Calculated properties

RaS<sub>2</sub>O<sub>7</sub> (space group C2/c, #15)
functional: DFT-HSE06
calculated bandgap energy: 6.82 eV